formula  space group  case  theory  remark  result
Ba4Ga4Al3Si  I-42m  -  PBEsol+D3(BJ)  doubtful  density of states within about 0.4 eV of the Fermi level 0.487 states/eV per atom
PdAu  Cm  -  GGA-PBEsol  -  density of states within about 0.4 eV of the Fermi level 0.968 states/eV per atom; highest zone-centre vibration of the computed cell 194.1 cm⁻¹; energy of mixing from Pd and Au in the P63/mmc structure -77.80 meV/atom
Mg2Sn4BiAs3  Cm  -  TASK  -  density of states within about 0.4 eV of the Fermi level 0.234 states/eV per atom
Zr4SeS3  I4mm  -  GGA-PBEsol  -  density of states within about 0.4 eV of the Fermi level 0.610 states/eV per atom; highest zone-centre vibration of the computed cell 327.3 cm⁻¹
Ni3Pd3In2Sn4  Imm2  -  GGA-PBEsol  -  density of states within about 0.4 eV of the Fermi level 0.405 states/eV per atom; shear modulus (Hill average) 46.10 GPa; Young's modulus (Hill average) 122.9 GPa; highest zone-centre vibration of the computed cell 243.1 cm⁻¹; energy of mixing from Ni3InSn2 and Pd3InSn2 in the P6/mmm structure 24.94 meV/atom; Poisson's ratio (Hill average) 0.333
HfPt4Se9Te  P3m1  biaxially strained by +2.4% in the (0001) plane, cell otherwise fixed  rVV10  -  density of states within about 0.4 eV of the Fermi level 0.305 states/eV per atom; energy relative to the unstrained cell 14.25 meV/atom; mean in-plane stress, positive in tension 3.832 GPa
BaCaSn  P-1  -  r2SCAN meta-GGA  -  density of states within about 0.4 eV of the Fermi level 0.757 states/eV per atom; highest zone-centre vibration of the computed cell 158.1 cm⁻¹
Ru3RhSn8  P422  -1% biaxial strain in the (100) plane  GGA-PBEsol  -  density of states within about 0.4 eV of the Fermi level 0.571 states/eV per atom; energy relative to the unstrained cell 3.179 meV/atom; mean in-plane stress, positive in tension -2.665 GPa
ScCu3AuSn  R3m  -  r2SCAN meta-GGA  -  density of states within about 0.4 eV of the Fermi level 0.505 states/eV per atom; highest zone-centre vibration of the computed cell 282.8 cm⁻¹
Ag2W3Mo3O16  C2  -  r2SCAN meta-GGA  -  density of states within about 0.4 eV of the Fermi level 0.176 states/eV per atom
Cs2BiSbN2  Cm  -  TM  -  density of states within about 0.4 eV of the Fermi level 0.597 states/eV per atom
VMoCu2Al2  P4mm  -  GGA-PBEsol  -  density of states within about 0.4 eV of the Fermi level 0.505 states/eV per atom; highest zone-centre vibration of the computed cell 330.0 cm⁻¹; energy of mixing from VCuAl and MoCuAl in the P4/nmm structure -5.541 meV/atom
YAlGe  P21/m  -  HSE06 hybrid DFT  -  density of states within about 0.4 eV of the Fermi level 0.247 states/eV per atom; highest zone-centre vibration of the computed cell 309.5 cm⁻¹
Hf2Pt2ZnHg  P-1  -  HSE06 hybrid DFT  -  density of states within about 0.4 eV of the Fermi level 0.292 states/eV per atom
YScSeS  Cm  -  GGA-PBEsol  -  density of states within about 0.4 eV of the Fermi level 0.317 states/eV per atom; shear modulus (Hill average) 56.31 GPa; Young's modulus (Hill average) 141.0 GPa; highest zone-centre vibration of the computed cell 355.5 cm⁻¹; energy of mixing from Sc2SeS and Y2SeS in the R3m structure 20.09 meV/atom; Poisson's ratio (Hill average) 0.252
CSi13  R3m  -  GGA-PBEsol  -  density of states within about 0.4 eV of the Fermi level 0.072 states/eV per atom; shear modulus (Hill average) 58.97 GPa; Young's modulus (Hill average) 147.4 GPa; elastic constant C11 172.3 GPa; elastic constant C12 60.96 GPa; elastic constant C13 50.42 GPa
La3YO  Pm-3m  -  GGA-PBEsol  -  density of states within about 0.4 eV of the Fermi level 0.977 states/eV per atom; shear modulus (Hill average) 32.86 GPa; Young's modulus (Hill average) 82.77 GPa; elastic constant C11 90.72 GPa; elastic constant C12 40.61 GPa; elastic constant C44 39.40 GPa
SrTaP2O8  C2/m  -2% isotropic strain within the (001) plane  DFT-LDA  -  density of states within about 0.4 eV of the Fermi level 0.414 states/eV per atom
Pd2PtSn4  C2/m  -  r²SCAN+SOC  -  density of states within about 0.4 eV of the Fermi level 0.339 states/eV per atom
V3Zn6Al2Ga  C2/m  at 6 gigapascals  GGA-PBEsol  -  density of states within about 0.4 eV of the Fermi level 0.379 states/eV per atom
AgAu5In  Cm  -  optB86b-vdW  -  density of states within about 0.4 eV of the Fermi level 0.288 states/eV per atom
Mg2LaYZn4In2  C222  -  r2SCAN meta-GGA  -  density of states within about 0.4 eV of the Fermi level 0.478 states/eV per atom; highest zone-centre vibration of the computed cell 263.6 cm⁻¹; energy of mixing from MgLaZn2In and MgYZn2In in the I-4m2 structure 3.052 meV/atom
HfIr2Ga  Fmmm  -  vdW-DF-cx  -  density of states within about 0.4 eV of the Fermi level 0.231 states/eV per atom
Hg3Cu  Pm-3m  -  HSE06 hybrid DFT  -  density of states within about 0.4 eV of the Fermi level 0.299 states/eV per atom; highest zone-centre vibration of the computed cell 126.8 cm⁻¹